DFT results

rev-vdW-DF2 gives AuAgCu2 in I4/mmm a V/N of 14.6 Å^3/atom.

SG4 predicts that BaCuAlSi2 in I-4m2 (+1.6% uniaxial strain along [001]) has a V/N of 19.2 Å^3/atom.

r2SCAN+SOC predicts that AlSnCu in Ima2 has a V/N of 17.3 Å^3/atom.

r2SCAN predicts that ScNi5Al4 in P4/mmm has a V/N of 12.5 Å^3/atom.

vdW-DF-cx gives NbCuNi6 in Cmmm a V/N of 11.4 Å^3/atom.

rVV10 predicts that Ag2WSe4 in I-42m has a V/N of 27.4 Å^3/atom.

OFR2 predicts that ZrV4W in F-43m (at 9 GPa) has a V/N of 14.4 Å^3/atom.

PBEsol gives Mg4AlGa3As4O4 in P1 a V/N of 16.7 Å^3/atom.